Compound  Space group  Case  Theory  Remark  Result
HfO2  Pca21  C on O's site next to Si on Hf's site, charge -2, at a 4-fold site of O, C1 symmetry, local vibrational mode: the 2nd highest of 2  PBEsol at r2SCAN's lattice  its lab check passed, but had no case like this; may lie within the host's longitudinal optical band  ν_harm 776 cm^-1
hexagonal gallium mononitride  -  V_Ga-S_N, total spin moment of 2 μB in the 0 charge state and 1 μB in the -1 charge state  HISS  this method missed its lab check  trap level Et − Ev (0/-) 1.95 eV; trap depth Ec − Et (0/-) 2.10 eV
product complex of the gas-phase ligand exchange TiHCpCl2 + AlH3 → TiH2CpCl + AlH2Cl  -  spin-zero state  ωB97X-D3(BJ)  -  ΔS with respect to the free reactants at 298 K and 1 bar -156.2 J/(mol K); Ti–Al distance for the extra bond between the two reactants 2.69 Å; Mayer bond order of the additional Ti–Al bond between the two reactants 0.44; Ti–H distance for the extra bond between the two reactants 1.84 Å; Mayer bond order of the additional Ti–H bond between the two reactants 0.43; Σq_Hirshfeld (atoms of reactant 1) -0.06 e
a shorted capacitor of polar (Pca21) Hf0.5Zr0.5O2 (001) between Ti-ended TiN(111) electrodes  -  8 cation planes thick, ordered alloy, rock-salt TiN strained to fit the film, abrupt single-domain model, polarization counted from cubic fluorite, with V in place of all the outermost cations and 1/2 O added for each outermost cation at its top interface, polarized toward the top interface, at the interface that the polarization points toward  r2SCAN+rVV10  not checked against measurements; the film reconstructed here  N_contacts/A for O(film)–Ti(electrode) 34.1 per nm²; d_min(O_film–Ti_electrode) 2.01 Å; average O–Ti contact length (O in the film, Ti in the electrode) 2.11 Å; N_contacts/A for V(film)–Ti(electrode) 21.5 per nm²; shortest contact distance between film V and electrode Ti atoms 2.63 Å; average V–Ti contact length (V in the film, Ti in the electrode) 3.01 Å
amorphous InGaZn4O7 with an amorphous Al2O3 overlayer  -  O atom (bonded to 1 Zn at 2.04 Å and 2 In at 2.11 to 2.16 Å; 2.8 Å from the defect's centre; 2.6 Å into the amorphous InGaZn4O7 from the interface) at interstitial O (charge -2; 2.2 Å into the amorphous InGaZn4O7 from the interface) in a stack  PBEsol ΔSCF on HSE06 geometries  atoms' shifts narrowly missed their lab check; one small model of the interface; includes a wider rearrangement of the stack  O 1s core-level shift (CLS) referenced to the same atom in the defect-free cell -0.46 eV; initial-state component of the O 1s CLS vs. the same atom in the defect-free cell -0.53 eV; ΔEB^final(O 1s), screening term only, vs. the same atom without the defect 0.07 eV
SiO2(0001) (α-quartz, 9.7 geminal SiOH/nm²)  -  etch step (*O)SiF3 + FNO(g) → *ONO + SiF4(g) (FNO breaking the last Si-O back bond; once the site has reacted with 1 HF), periodic slab with a lateral area of 1.44 nm²  rev-vdW-DF2//r2SCAN+rVV10  not checked against measurements  adsorption energy E_ads before reaction (negative = exothermic) -0.25 eV; energy of the separated products relative to the separated reactants 0.28 eV; E(separated products) − E(separated reactants) at the best site found 0.06 eV; energy of reaction from infinitely separated reactants to surface-bound products prior to desorption -0.10 eV
non-polar orthorhombic (Pbcn) HfO2 with Ca on 6.25% of the cation sites and Ta on 12.5% of the cation sites  -  stress-free, one quasi-random Hf26Ta4Ca2O64 cell  HSE06 on r2SCAN+rVV10 geometries  not checked against measurements  ΔE_HOMO relative to the polar Pca2_1 phase, aligned at the anions -0.42 eV; conduction band minimum relative to that of the polar Pca21 phase (aligned at the anions) 0.00 eV
gas-phase protolysis Nb((CH3)3CN)(N(CH3)2)3 + (CH3)3CNH2 → Nb((CH3)3CNH)((CH3)3CN)(N(CH3)2)2 + HN(CH3)2  -  -  PBE0-D3(BJ)//ωB97X-D3(BJ)  the same calculation in ωB97M-V missed its lab check on transition metals' reaction enthalpies  H(products) − H(reactants) at 298 K -0.2 kJ/mol
O vacancy near the SiO2/strained-Si0.75Ge0.25(110) interface, strain set by Si  -  2.4 Å from interface 1 in a-SiO2, coordinated by 2 Si  HISS  one site in one model; a metastable level in HSE06; not converged with the cell's size; the same calculation in HSE06 missed its lab check  ε(+2/+1) − E_VBM, Si0.75Ge0.25 0.30 eV
4H-carborundum  #186  point defect Ru_i, 4H polytype, charge -1, spin 1/2, about C1 symmetry, nucleus: Si with 3 C at 1.85 to 1.96 Å and 1 Ru at 2.16 Å, 2.16 Å from the atom with the most spin  r2SCAN on HSE06 geometries  the isotropic part lacks core polarization  ²⁹Si a_iso -40.1 MHz; ²⁹Si dipolar hyperfine coupling T (A∥ = a_iso + 2T) -4.90 MHz
the aqueous reaction H2O + SiH2(OH)(SiH3) → SiH(OH)2(SiH3) + H2  -  undissociated molecules at 1 mol/L in pure water, no explicit solvent  DLPNO-CCSD(T)/CBS//B3LYP-D4 plus ωB97M-V/SMD solvation  checked against only a few measurements  Gibbs free energy of reaction at 25 °C -77.1 kJ/mol
cubic boron nitride (BN)  #216  point defect Cr_B, charge 0, spin 3/2, about C2v symmetry, nucleus: B with 4 N at 1.53 to 1.58 Å, 2.66 Å from the atom with the most spin, mean of 4 alike  DD-PBE0 on HSE06 geometries  the sign means little, as η is near 1  nuclear quadrupole coupling constant of ¹¹B -0.22 MHz